1. hexagonal BaVSe3 (space group P63/mmc): r2SCAN meta-GGA (remark: elastically unstable) mass density 5.55 g/cc
2. In10SnS14 (space group Pm): r2SCAN meta-GGA mass density 4.78 g/cc; vs experiment: In5Sn0.5S7 (alloy, monoclinic): density = 4.88 g/cm³ (X-ray)